{"compound": "ordered Mg0.4Cd0.6Se", "space_group": "No. 166", "method": "r2SCAN meta-GGA", "theoretical direct gap Eg,dir [eV]": 1.192}
{"compound": "PdCuZn", "space_group": "No. 107", "method": "r2SCAN meta-GGA", "density [g/cm3]": 9.893, "mean nearest-neighbour (NN) spacing [Å]": 2.539, "unit-cell parameter a [Å]": 2.918, "lattice parameter c [Å]": 9.281, "⟨dNN⟩ (Cu site, 12-fold coordination) [Å]": 2.685}